interstitial O defect in the near-interface region of a SiO2/4H-SiC(11-20) stack, 0.8 Å inside a-SiO2 from interface 2, Si coordination number 3 (q = +2) and 2 (q = -2) by HSE (remark: one site in one model; shallow levels aren't counted; includes a wider rearrangement of the stack; involves a charge that breaks a bond of the interface's own; probably a metastable form; the defect moves or rebonds away from this site; its depth differs with its charge) → favored charge state with the Fermi energy at the 4H-SiC VBM 2 e